{"formula": "Al5 Ge1 Hf2", "sg": "P-4m2", "xc": "DFT (r2SCAN)", "crystal density [g/cm3]": 6.97, "energy above the convex hull of competing phases [meV atom⁻¹]": 11, "atomisation energy per atom [eV per atom]": 4.74, "electronic DOS g(E_F) [per eV per atom]": 0.18}
{"formula": "H4 Sn1 Y3", "sg": "P4/mmm", "xc": "DFT (r2SCAN)", "crystal density [g/cm3]": 5.29, "atomisation energy per atom [eV per atom]": 3.93, "electronic DOS g(E_F) [per eV per atom]": 0.263}
{"formula": "Y4Co3TiO14", "sg": "R-3m", "xc": "r2SCAN+U", "remark": "the magnetic order is undecided", "magnetic moment per atom [μB/atom]": 0.05}
{"formula": "LaFeO3", "sg": "Cmcm", "xc": "r2SCAN, by a search for non-collinear orders", "net moment μ_net with unconstrained spin directions [μB per formula unit]": 0.00}
{"formula": "Br2 Mo1 O1", "sg": "C2/c", "xc": "r2SCAN+U+rVV10", "crystal density [g/cm3]": 4.36, "energy above the convex hull of competing phases [meV atom⁻¹]": 80}
{"formula": "Al2 Nb1 Ti2", "sg": "Pmn21", "xc": "DFT (r2SCAN)", "calculated VBM–CBM gap [eV]": 0.00}
{"formula": "Ag2 Bi1 I1 O6", "sg": "P-1", "xc": "r2SCAN+rVV10", "magnetic moment per atom [μB/atom]": 0.00}
{"formula": "Ni2 O5 Zn2", "sg": "C2/m", "xc": "r2SCAN+U", "energy above the convex hull of competing phases [meV atom⁻¹]": 63, "electronic DOS g(E_F) [per eV per atom]": 0.09}
{"formula": "γ-AgI", "xc": "the relaxation of a second structure type (r2SCAN)", "change in DFT band gap on transformation to the rock-salt structure [eV]": -0.63, "ΔV/V_0 (original phase → B1) [%]": -19.1}
{"formula": "Be3 Si1 W2", "sg": "P63/mmc", "xc": "DFT (r2SCAN)", "magnetic moment per atom [μB/atom]": 0.00}
{"formula": "Cu2 Pt1 Si1", "sg": "Pnma", "xc": "DFT (r2SCAN)", "crystal density [g/cm3]": 11.11, "energy above the convex hull of competing phases [meV atom⁻¹]": 156, "atomisation energy per atom [eV per atom]": 4.72, "electronic DOS g(E_F) [per eV per atom]": 0.33}
{"formula": "As1 Ge1 Nb1", "sg": "P4/nmm", "xc": "DFT (r2SCAN)", "crystal density [g/cm3]": 7.81, "energy above the convex hull of competing phases [meV atom⁻¹]": 21, "atomisation energy per atom [eV per atom]": 4.89, "electronic DOS g(E_F) [per eV per atom]": 0.31}
{"formula": "Be2SiON2", "sg": "Cmc21", "xc": "DFT (r2SCAN)", "shear modulus G [GPa]": 167, "Young's modulus of elasticity [GPa]": 402}
{"formula": "Fe4 Na1 Sn12 Y3(100) surface", "sg": "Pm-3n", "xc": "DFT (r2SCAN)", "surface energy σ [J/m²]": 0.72}
{"formula": "CuCr2S3Br", "sg": "R-3m", "xc": "r2SCAN+rVV10", "magnetic moment per atom [μB/atom]": 0.86}
{"formula": "Ge3 Hf1", "sg": "Cmcm", "xc": "DFT (r2SCAN)", "crystal density [g/cm3]": 9.13, "energy above the convex hull of competing phases [meV atom⁻¹]": 108, "atomisation energy per atom [eV per atom]": 4.75, "electronic DOS g(E_F) [per eV per atom]": 0.25}